Simulation summary

Task: estimate the r2SCAN+U result for K2Ni3F8 (space group C2/m, No. 12) (remark: the magnetic order is undecided).
Answer: maximum local moment m_max 1.75 μB, saturation magnetization 0.36 T and energy gain of the FM state over the most stable alternative spin configuration 0.0 meV per magnetic atom

Q: What does r2SCAN+U+rVV10 give for pyrochlore Ho2V2O7 (remark: 4f moments left out)?
A: The maximum local moment m_max is 0.84 μB, the saturation magnetization is 0.19 T and the energy gain of the FM state over the most stable alternative spin configuration is 6 meV per magnetic atom.

Q: What does HSE06 hybrid DFT give for Na2CoGaO4 (space group Pc, No. 7)?
A: The maximum local moment m_max is 2.93 μB, the saturation magnetization is 0.00 T and the energy gain of the FM state over the most stable alternative spin configuration is -2 meV per magnetic atom.

Task: estimate the r2SCAN+U result for Mn2SbO2(PO4) (space group Pnma).
Answer: maximum local moment m_max 4.13 μB, saturation magnetization 0.00 T and energy gain of the FM state over the most stable alternative spin configuration -9 meV per magnetic atom

Q: What does r2SCAN meta-GGA give for Ta6Mo5Fe (space group Immm) (remark: the magnetic order is undecided)?
A: The maximum local moment m_max is 1.64 μB, the saturation magnetization is 0.00 T, the absolute value of the spin polarization at E_F is 0.00 % and the energy gain of the FM state over the most stable alternative spin configuration is -4 meV per magnetic atom.

Q: What does r2SCAN+U give for Sr16V12O39 (space group P1, No. 1) (remark: the magnetic order is undecided)?
A: The maximum local moment m_max is 1.31 μB, the saturation magnetization is 0.03 T and the energy gain of the FM state over the most stable alternative spin configuration is -8 meV per magnetic atom.

Q: What does r2SCAN meta-GGA give for LaCr4Al8 (space group I4/mmm, No. 139)?
A: The maximum local moment m_max is 3.02 μB, the saturation magnetization is 0.00 T, the absolute value of the spin polarization at E_F is 0.00 % and the energy gain of the FM state over the most stable alternative spin configuration is -403 meV per magnetic atom.

Task: estimate the r2SCAN meta-GGA result for Mn2Ni (space group I4/mmm, No. 139).
Answer: maximum local moment m_max 3.73 μB, saturation magnetization 0.00 T, absolute value of the spin polarization at E_F 0.00 % and energy gain of the FM state over the most stable alternative spin configuration -137 meV per magnetic atom

Task: estimate the OFR2 result for Co3Ga3Ge (space group R-3m).
Answer: maximum local moment m_max 0.48 μB, saturation magnetization 0.18 T, absolute value of the spin polarization at E_F 9.3 % and energy gain of the FM state over the most stable alternative spin configuration 10 meV per magnetic atom

Task: estimate the HSE06 hybrid DFT result for La2NiCoO6 (space group P21/c, No. 14).
Answer: maximum local moment m_max 1.63 μB, saturation magnetization 0.307 T and energy gain of the FM state over the most stable alternative spin configuration 33 meV per magnetic atom

Task: estimate the r2SCAN+U result for YMn3Al4O12 (space group Im-3, No. 204).
Answer: maximum local moment m_max 3.37 μB, saturation magnetization 0.00 T and energy gain of the FM state over the most stable alternative spin configuration -12 meV per magnetic atom

Q: What does r2SCAN meta-GGA give for FeGaAl (space group P4/nmm)?
A: The maximum local moment m_max is 1.39 μB, the saturation magnetization is 0.00 T, the absolute value of the spin polarization at E_F is 0.00 % and the energy gain of the FM state over the most stable alternative spin configuration is -146 meV per magnetic atom.

Task: estimate the r2SCAN meta-GGA result for NaCl-type CeO (remark: the magnetic order is undecided).
Answer: maximum local moment m_max 0.72 μB, saturation magnetization 0.00 T and absolute value of the spin polarization at E_F 0.00 %

In experiments on LaFeO3 (Pnma), the ordered moment is 4.6 μB (for Fe) and the saturation magnetisation is 0.008294 T (weak ferromagnetism of canted antiferromagnet).
Q: What does r2SCAN+U give for rhombohedral LaFeO3?
A: The maximum local moment m_max is 3.92 μB, the saturation magnetization is 0.00 T and the energy gain of the FM state over the most stable alternative spin configuration is -252 meV per magnetic atom.

Task: estimate the r2SCAN+U result for LiCaCrF6 (space group P-31c, No. 163) (remark: the magnetic order is undecided).
Answer: maximum local moment m_max 2.41 μB, saturation magnetization 0.32 T and energy gain of the FM state over the most stable alternative spin configuration 0.0 meV per magnetic atom

Q: What does r2SCAN meta-GGA give for Fe3Al2Ge (space group P63/mmc, No. 194)?
A: The maximum local moment m_max is 2.31 μB, the saturation magnetization is 0.00 T, the absolute value of the spin polarization at E_F is 0.00 % and the energy gain of the FM state over the most stable alternative spin configuration is -54 meV per magnetic atom.

Task: estimate the r2SCAN meta-GGA result for MnIr2Al4 (space group R-3m, No. 166).
Answer: maximum local moment m_max 3.51 μB, saturation magnetization 0.37 T, absolute value of the spin polarization at E_F 29 % and energy gain of the FM state over the most stable alternative spin configuration 10 meV per magnetic atom

Measurements on Cr3Se4 (C2/m) find an ordered moment of 3 μB (for Cr, 4.2 K, Cr II site).
Q: What does r2SCAN+rVV10 give for monoclinic Cr3Se4?
A: The maximum local moment m_max is 3.36 μB, the saturation magnetization is 0.85 T, the absolute value of the spin polarization at E_F is 100 % and the energy gain of the FM state over the most stable alternative spin configuration is 22 meV per magnetic atom.

Q: What does r2SCAN meta-GGA give for FeNiPt2 (space group P4/mmm, No. 123)?
A: The maximum local moment m_max is 3.48 μB, the saturation magnetization is 1.11 T, the absolute value of the spin polarization at E_F is 52 % and the energy gain of the FM state over the most stable alternative spin configuration is 34.9 meV per magnetic atom.

Q: What does HSEsol give for HfV2O6 (space group Pbcn) (remark: the magnetic order is undecided)?
A: The maximum local moment m_max is 0.75 μB, the saturation magnetization is 0.26 T and the energy gain of the FM state over the most stable alternative spin configuration is 0.0 meV per magnetic atom.

Q: What does r2SCAN meta-GGA give for Al3CrO6 (space group R3, No. 146) (remark: the magnetic order is undecided)?
A: The maximum local moment m_max is 2.40 μB, the saturation magnetization is 0.40 T and the energy gain of the FM state over the most stable alternative spin configuration is -2 meV per magnetic atom.

Q: What does HSE06 hybrid DFT give for CaW2O6 (space group Pnma) (remark: the magnetic order is undecided)?
A: The maximum local moment m_max is 0.22 μB, the saturation magnetization is 0.10 T and the energy gain of the FM state over the most stable alternative spin configuration is 2.7 meV per magnetic atom.

Q: What does r2SCAN meta-GGA give for RuTaO4 (space group I41md) (remark: the magnetic order is undecided)?
A: The maximum local moment m_max is 0.59 μB, the saturation magnetization is 0.17 T, the absolute value of the spin polarization at E_F is 100 % and the energy gain of the FM state over the most stable alternative spin configuration is 1 meV per magnetic atom.

Q: What does r2SCAN meta-GGA give for Fe5B3 (space group I4/mcm, No. 140)?
A: The maximum local moment m_max is 2.42 μB, the saturation magnetization is 1.88 T, the absolute value of the spin polarization at E_F is 21 % and the energy gain of the FM state over the most stable alternative spin configuration is 103 meV per magnetic atom.

Q: What does r2SCAN+U give for TmMn2O5 (space group Pbam, No. 55) (remark: 4f moments left out)?
A: The maximum local moment m_max is 3.27 μB, the saturation magnetization is 0.00 T and the energy gain of the FM state over the most stable alternative spin configuration is -8 meV per magnetic atom.

Q: What does r2SCAN meta-GGA give for CrTa2S6 (space group C2/m) (remark: the magnetic order is undecided)?
A: The maximum local moment m_max is 2.56 μB, the saturation magnetization is 0.16 T, the absolute value of the spin polarization at E_F is 45 % and the energy gain of the FM state over the most stable alternative spin configuration is 1 meV per magnetic atom.

Q: What does r2SCAN+U give for BaSrFe4O7 (space group Cc)?
A: The maximum local moment m_max is 3.70 μB, the saturation magnetization is 0.00 T and the energy gain of the FM state over the most stable alternative spin configuration is -118 meV per magnetic atom.

Q: What does r2SCAN meta-GGA give for Mn3Fe2Ge3 (space group P63/mcm)?
A: The maximum local moment m_max is 3.47 μB, the saturation magnetization is 1.55 T, the absolute value of the spin polarization at E_F is 32 % and the energy gain of the FM state over the most stable alternative spin configuration is 33 meV per magnetic atom.

Task: estimate the r2SCAN meta-GGA result for Mn3As2 (space group C2/m, No. 12) (remark: the magnetic order is undecided).
Answer: maximum local moment m_max 4.09 μB, saturation magnetization 0.00 T, absolute value of the spin polarization at E_F 0.00 % and energy gain of the FM state over the most stable alternative spin configuration -109 meV per magnetic atom

Q: What does r2SCAN+U give for Ti15VO24 (space group P1, No. 1) (remark: the magnetic order is undecided)?
A: The maximum local moment m_max is 2.04 μB, the saturation magnetization is 0.00 T and the energy gain of the FM state over the most stable alternative spin configuration is -5 meV per magnetic atom.

Task: estimate the r2SCAN meta-GGA result for FeCo3 (space group P-6m2, No. 187).
Answer: maximum local moment m_max 2.82 μB, saturation magnetization 2.13 T, absolute value of the spin polarization at E_F 70 % and energy gain of the FM state over the most stable alternative spin configuration 117.7 meV per magnetic atom

Q: What does r2SCAN meta-GGA give for Sc4Cu2O (space group I4/mmm, No. 139) (remark: the magnetic order is undecided)?
A: The maximum local moment m_max is 0.08 μB, the saturation magnetization is 0.08 T, the absolute value of the spin polarization at E_F is 30 % and the energy gain of the FM state over the most stable alternative spin configuration is 1 meV per magnetic atom.